DFT results

## Cd1 Cl6 Cs2 Sn1 (space group Fm-3m, no. 225), iodine substitutional on chlorine, 1 in 18
PBEsol results
substitution energy: 0.86 eV

## Ru4 Sn6 Y1 (space group I-42m, no. 121), silicon substitutional on tin (site 1 of 2), 1 in 18
MACE-MPA-0 (machine-learned potential) results
substitution energy: -0.09 eV

## Au5Sn (space group R32), Zr substituting for Sn, 1 in 4
HSE06 results
substitution energy: -1.50 eV

## dibarium silicide (space group P31m, no. 157), bismuth substitutional on silicon (3-fold site), 1 in 9
r2SCAN results
substitution energy: -1.58 eV

## Sc3GaO6 (space group R-3), Sn substituting for Ga (site 1 of 2), 1 in 4
LDA results
remark: doubtful: it includes the strain energy of another functional's geometry
substitution energy: 3.65 eV

## wurtzite-stannite Cu2CdSiS4, niobium substitutional on cadmium, 1 in 4
PBEsol results
substitution energy: 1.78 eV

## La8GeSe7 (space group I4/mmm), S substituting for Se (site 2 of 2), 1 in 14
r2SCAN+rVV10 results
substitution energy: -0.41 eV

## As5 Nb4 Rh5 (space group I-4, no. 82), antimony substitutional on arsenic (8-fold site), 1 in 15
PBEsol results
substitution energy: 0.12 eV

## Al1 As4 Ga2 In1 (space group I-42m, no. 121), lead substitutional on gallium, 1 in 10
r2SCAN results
substitution energy: 1.69 eV

## Au1 Ga1 Sc1 (space group P-6m2, no. 187), silicon substitutional on gallium, 1 in 12
r2SCAN results
substitution energy: 0.05 eV

## strontium orthostannate (space group Cmce, no. 64), zirconium substitutional on strontium, 1 in 8
r2SCAN results
substitution energy: 0.79 eV

## Al5 In1 P6 (space group C222, no. 21), sulfur substitutional on phosphorus (next to 3 Al and 1 In), 1 in 12
r2SCAN results
substitution energy: 0.43 eV